LDA predicts that a (101̄0)-cut slab of K₂AlF₆ (about 10 Å thick (on the ordered crystal's own axes), with Na for the outermost K) has a work function Φ of 8.76 eV.
PBEsol predicts that a lead-on-bismuth substitution in HfZrBi (space group Pnma) (1 in 8) has a substitution energy of 0.45 eV.
WC predicts that a (001)-cut slab of Au₆Ag₅In (about 12 Å thick ({110} on the underlying tetragonal axes), with Cu for the outermost Au) has a calculated bandgap energy of 0.00 eV.
MACE-MPA-0 (machine-learned potential) predicts that CuBS₂ (space group I4̄2d) has a C44 of 57.71 GPa, a ν (Hill average) of 0.307, a longitudinal sound speed in the polycrystalline material of 6.511 km s⁻¹, a S-wave velocity of the polycrystalline material of 3.436 km s⁻¹ and a θD from the mean sound velocity of 471.1 K.
HSEsol predicts that the (100) surface of Ru3Rh (space group Imm2) (8.1 Å film) has a DOS within ~0.2 eV of EF of 0.953 states/eV per atom.
LDA gives a (100)-oriented surface of stannite Cu₂HgGeTe₄ (12.3 Å film) an ionization potential (IP) of 4.89 eV.
r2SCAN-L predicts that a (100)-oriented surface of AgAl (space group C2/m) (12.2 Å film) (remark: doubtful: it includes the strain energy of another functional's geometry) has a surface energy σ of 1.06 J m-2.
mTASK predicts that RbAuS₂ (space group P4/mbm) (remark: doubtful) has a hole conductivity effective mass (directional harmonic mean) of 1.129 m_0.